Simulation summary

r²SCAN gives a film, in (101̄0) orientation, of ScPtSn (≈8 Å thick, Pt → Ni substitution at the outermost Pt sites) a computed bandgap energy of 0.00 eV.

LDA predicts that monoclinic Hf₄SnSe₉Te [#8] has a computed bandgap energy of 0.00 eV.

r²SCAN gives monoclinic CoS₂Cl₂ (001) [#12] (7.0 Å thick layer) (remark: doubtful: a missing or small moment may come from starting with too little spin, or none) a computed bandgap energy of 0.00 eV.

r²SCAN predicts that Mg3Y2Cu2 [Cmmm] has a computed bandgap energy of 0.00 eV.

SOGGA11 gives monoclinic TiNb₁₁ [#10] a computed bandgap energy of 0.00 eV.

HISS predicts that tetragonal ordered ZnSe₀.₂Te₀.₈ (100) [#119] (4.2 Å thick layer) has a computed bandgap energy of 3.17 eV.

PBEsol gives tetragonal BaCo₆As₄ [#139] a computed bandgap energy of 0.00 eV.

r2SCAN+SOC gives tetragonal IrPt (100) [#129] (6.8 Å thick layer) a computed bandgap energy of 0.00 eV.

HSE06 gives cubic MoSe₂ [#205] a computed bandgap energy of 0.00 eV. In experiments on MoSe2 (P63/mmc), the band gap is 1.1 eV (indirect).

HSEsol gives the (10-10) surface of ScAuSn [P63mc] (15.7 Å film) a computed bandgap energy of 0.00 eV.

HSE06 predicts that rhombohedral NiF₃ (112̄0) [#148] (4.8 Å thick layer) (remark: doubtful: the result may owe much to the strain of another method's geometry) has a computed bandgap energy of 2.84 eV.

HSE06 predicts that ScInZnSe3 [Cmcm] has a computed bandgap energy of 1.85 eV.

r²SCAN predicts that a film, in (110) orientation, of MgScAu₂ (≈9 Å thick, Au → Cu substitution at the outermost Au sites) has a computed bandgap energy of 0.00 eV.

HSE06 gives monoclinic PbCd₃SeS₃ [#8] a computed bandgap energy of 1.99 eV.

TASK gives tetragonal TiTaNiAu (110) [#99] (9.0 Å thick layer) a computed bandgap energy of 0.00 eV.

HSE12s predicts that a sheet of RhClI2 [C2/m] (1 layer) has a computed bandgap energy of 2.59 eV.